Computed values

Within HSE06, tetragonal BiLiF$_4$ in I4$_1$/a, tetragonal is found to have a calculated bandgap energy of 6.27 eV.